Simulation summary

BaLaAu₄, (11-20) film, thickness: approx. 7 Å, indexing: ordered cell
functional: TM
remark: doubtful
density of states within about 0.2 eV of the Fermi energy: 0.521 states/eV per atom

Ca2Ni2GaC (Immm), (100) surface, 8.0 Å film
functional: GGA-PBEsol
density of states within about 0.2 eV of the Fermi energy: 0.712 states/eV per atom

(100)-oriented CaPdMnGe₂ surface (I4̄m2), 8.3-Å-thick slab
functional: MS0
density of states within about 0.2 eV of the Fermi energy: 0.540 states/eV per atom
maximum spin magnetic moment on a single atom: 3.927 μB

(112̄0)-oriented NiAl₆ surface (R3̄), 11.0-Å-thick slab
functional: DFT-LDA
density of states within about 0.2 eV of the Fermi energy: 0.386 states/eV per atom

Nb₆WRh (I4/mmm)
functional: HSE12
density of states within about 0.2 eV of the Fermi energy: 0.456 states/eV per atom

TaRh3 (P63/mmc), (0001) surface, 4.4 Å film
functional: optB88-vdW
density of states within about 0.2 eV of the Fermi energy: 1.099 states/eV per atom

(110)-oriented MgZrZn₂ surface (Fm3̄m), 16.1-Å-thick slab
functional: AM05
density of states within about 0.2 eV of the Fermi energy: 0.444 states/eV per atom

α-titanium
functional: DFT-LDA
density of states within about 0.2 eV of the Fermi energy: 1.239 states/eV per atom
average v_F: 2.541 10⁵ m/s

Sc₄Co₂Au, (0001) film, slab thickness of about 14 Å, indexed in the ordered cell, Sc atoms nearest the surface replaced with Zr
functional: WC
density of states within about 0.2 eV of the Fermi energy: 0.662 states/eV per atom

(101̄1)-oriented ZrTi₆Sb₆ surface (P6/mmm), 4.3-Å-thick slab
functional: r²SCAN
density of states within about 0.2 eV of the Fermi energy: 0.824 states/eV per atom

(001)-oriented Ag₃TeS₃ surface (P2₁/m), 8.1-Å-thick slab
functional: r2SCAN+SOC
density of states within about 0.2 eV of the Fermi energy: 0.288 states/eV per atom

Ti3V, (110) film, about 11 Å thick
functional: MGGAC
remark: doubtful: the average over energy may be far from the value at the Fermi level itself, and can even change the other way
density of states within about 0.2 eV of the Fermi energy: 1.170 states/eV per atom

GdHg (Pm-3m), (110) surface, 13.1 Å film
functional: HSE
density of states within about 0.2 eV of the Fermi energy: 0.541 states/eV per atom
spin polarization ratio near the Fermi energy: 22.67 %
maximum spin magnetic moment on a single atom: 7.475 μB

Hf2TaSn2Se10 (C2/m), sheet, 1 layer
functional: r2SCAN+D3(BJ)
density of states within about 0.2 eV of the Fermi energy: 0.128 states/eV per atom

(010)-oriented RuCrO₄ surface (Cmmm), 9.6-Å-thick slab
functional: r²SCAN
remark: doubtful
density of states within about 0.2 eV of the Fermi energy: 0.440 states/eV per atom
spin polarization ratio near the Fermi energy: 37.75 %
maximum spin magnetic moment on a single atom: 2.097 μB

(110)-oriented Rh₂AgZn₃ surface (P4/mmm), 8.6-Å-thick slab
functional: WC
density of states within about 0.2 eV of the Fermi energy: 0.418 states/eV per atom

(010)-oriented sodium nickel dioxide surface (Pmmn), 11.3-Å-thick slab
functional: GGA-PBEsol
density of states within about 0.2 eV of the Fermi energy: 0.270 states/eV per atom

(110)-oriented MgSc₂Ni surface (P4/mmm), 6.8-Å-thick slab
functional: HSE
density of states within about 0.2 eV of the Fermi energy: 0.652 states/eV per atom

In2GaSb3 (C2/m), (001) surface, 16.8 Å film
functional: GGA-PBEsol
density of states within about 0.2 eV of the Fermi energy: 0.493 states/eV per atom

(010)-oriented BaSbAs surface (P2₁/m), 6.4-Å-thick slab
functional: r²SCAN
remark: doubtful
density of states within about 0.2 eV of the Fermi energy: 0.637 states/eV per atom

(110)-oriented Mg₃HfPd₄ surface (P4/mmm), 4.6-Å-thick slab
functional: r²SCAN
density of states within about 0.2 eV of the Fermi energy: 0.499 states/eV per atom

(100)-oriented La₃B₄ surface (Immm), 7.9-Å-thick slab
functional: HISS
density of states within about 0.2 eV of the Fermi energy: 0.423 states/eV per atom

CaAuIn2 (Cmcm)
functional: HSE
remark: doubtful
density of states within about 0.2 eV of the Fermi energy: 0.272 states/eV per atom

(112̄0)-oriented PdCuSn₂ surface (P3̄m1), 8.2-Å-thick slab
functional: r²SCAN
density of states within about 0.2 eV of the Fermi energy: 0.466 states/eV per atom